r2SCAN gives the trigonal Mn₄NbZr (101̄0) surface in P3̄m1, trigonal (t_film = 12.5 Å) a surface energy of 2.15 J/m².

MS-PBEl predicts that the cubic BiRb₃ (110) surface (t_film = 15.8 Å) (remark: doubtful: it includes the strain energy of another functional's geometry) has a surface energy of 0.18 J/m².

PBEsol predicts that the monoclinic In₂Cu₂Sb (110) surface in C2/m, monoclinic (t_film = 10.5 Å) has a surface energy of 0.37 J/m².

PET-MAD-S 1.6 (machine-learned potential) gives the (110) surface of Ba8ZnGa2 in C2/m (5.5 Å film) a surface energy of 0.28 J/m².

r2SCAN gives the (110) surface of Y3ScIn4 in P4/mmm (10.3 Å film) a surface energy of 0.95 J/m².

r2SCAN predicts that the cubic MoV₃ (110) surface in Fm3̄m, cubic (t_film = 6.4 Å) has a surface energy of 2.79 J/m².

r2SCAN predicts that the orthorhombic Nb₂MgS₄ (100) surface in Pnnm, orthorhombic (t_film = 14.3 Å) has a surface energy of 1.60 J/m².

optB86b-vdW gives the cubic AlCuCoTa (110) surface in F4̄3m, cubic (t_film = 4.2 Å) (remark: doubtful: it includes the strain energy of another functional's geometry) a surface energy of 2.30 J/m².